First-principles data

When the (10-12) surface of Zr10In3Sb3 in P-62m is calculated with r²SCAN, the surface energy is 1.52 J/m2.
When the (11-22) surface of Zr5CuPb3 in P63/mcm is calculated with r2SCAN+rVV10, the surface energy is 1.73 J/m2.
When a Cd2Ge2SbAs3(10-1) slab in C2, no. 5 is calculated with r2SCAN+rVV10, the surface energy is 0.74 J/m2.
When a (20-21)-oriented surface of hafnium osmium germanide (HfOsGe) in P-62m, no. 189 is calculated with r²SCAN, the surface energy is 2.01 J/m2.
We ran r²SCAN on an aluminium trichloride(11-2) slab in C2/m, no. 12 and found that its surface energy is 0.08 J/m2.
We ran r²SCAN on an In2CdSeS3(001) slab in Imm2, no. 44 and found that its surface energy is 0.47 J/m2.
When a SnCdGeAsP(110) slab in P1, no. 1 is calculated with r2SCAN+rVV10, the surface energy is 0.76 J/m2.
When a spinel zinc rhodate(311) slab is calculated with r²SCAN, the surface energy is 1.87 J/m2.
When a uranium tetraboride(211) slab in P4/mbm, no. 127 is calculated with r2SCAN+rVV10, the surface energy is 2.50 J/m2.
When an AuGe2Si21O48(201) slab in C2, no. 5 is calculated with r²SCAN, the surface energy is 1.42 J/m2.
We ran r²SCAN on a (121)-oriented surface of molybdenum ruthenium phosphide (MoRu3P2) in Pmc2_1, no. 26 and found that its surface energy is 2.22 J/m2.
We ran r2SCAN+rVV10 on a (110)-oriented surface of indium iridium selenide (In7IrSe20) in P1, no. 1 and found that its surface energy is 0.21 J/m2.
We ran r2SCAN+rVV10 on a (010)-oriented surface of Ca3Pd2Ga9 intermetallic in Immm, no. 71 and found that its surface energy is 1.18 J/m2.
When a (113)-oriented surface of neodymium copper germanide (Nd2CuGe3) in Fmmm, no. 69 is calculated with r²SCAN, the surface energy is 1.14 J/m2.
We ran r²SCAN on a CdAg2SiTe4(001) slab in I-42m, no. 121 (remark: may be polar) and found that its surface energy is 0.72 J/m2.
We ran r2SCAN+rVV10 on a (010)-oriented surface of lanthanum germanide (La5Ge4) in Pnma, no. 62 and found that its surface energy is 1.06 J/m2.
We ran r²SCAN on the (101) surface of LiAlO2 in P41212 (remark: may be polar) and found that its surface energy is 1.79 J/m2.
We ran r²SCAN on a (101)-oriented surface of LuPt intermetallic in Pnma, no. 62 and found that its surface energy is 1.41 J/m2.
When a (001)-oriented surface of hafnium vanadium oxide (Hf15VO32) in P1, no. 1 is calculated with r²SCAN, the surface energy is 1.67 J/m2.
We ran r²SCAN on a CuCaBa4Si8B4O28(100) slab in Fmm2, no. 42 and found that its surface energy is 1.05 J/m2.
We ran r²SCAN on a (1-11)-oriented surface of palladium boride (Pd13B2) in P-1, no. 2 and found that its surface energy is 1.76 J/m2.
We ran r²SCAN on a (110)-oriented surface of titanium germanide (Ti3Ge) in I-4, no. 82 and found that its surface energy is 1.81 J/m2.
When a (102)-oriented surface of zirconium platinum antimonide (Zr3Pt4Sb4) in I-42m, no. 121 is calculated with r²SCAN, the surface energy is 1.41 J/m2.
We ran r²SCAN on the (10-14) surface of Zr2MnFe3 in R-3m and found that its surface energy is 2.35 J/m2.
When the (10-11) surface of Zr6NiSn2 in P-62m (no spin) is calculated with r²SCAN, the surface energy is 1.76 J/m2.
We ran r²SCAN on the (100) surface of Pb2MgO5 in Cmcm and found that its surface energy is 0.72 J/m2.
When a Mg7PbAg16Ge8O32(101) slab in I-4, no. 82 is calculated with r²SCAN (remark: may be polar), the surface energy is 0.79 J/m2.
We ran r2SCAN+rVV10 on a (101)-oriented surface of barium hafnium titanium oxide (Ba2HfTiO6) in P4mm, no. 99 and found that its surface energy is 1.58 J/m2.
We ran r2SCAN+rVV10 on a (22-1)-oriented surface of Ba2Mg15Al2 intermetallic in C2/m, no. 12 and found that its surface energy is 0.85 J/m2.
When a (111)-oriented surface of strontium niobium oxide (Sr4Nb5O15) in C2/m, no. 12 is calculated with r2SCAN+rVV10, the surface energy is 1.33 J/m2.
We ran r2SCAN+rVV10 on a silver antimony ditelluride(10-14) slab in R-3m, no. 166 and found that its surface energy is 0.40 J/m2.
We ran r²SCAN on a (311)-oriented surface of thorium carbide (Th2C) in Fd-3m, no. 227 and found that its surface energy is 1.13 J/m2.